First-principles data

Calculations on a surface Ru atom (bonded to 9 Ru, and to Mo of the adsorbate; 0.1 Å below the adsorbate-free surface's top heavy atom) beside intact adsorbed Mo(NtBu)2(NMe2)2 on clean Ru(0001) surface (surface coverage 0.63 nm⁻²) with r2SCAN+rVV10 (remark: partly dissociated, with a bond stretched by over 18%) yield a shortest bond length Ru-Ru of 2.55 Å, a longest bond length Ru-Ru of 2.82 Å and a bond length Ru-Mo (to the adsorbate) of 2.32 Å.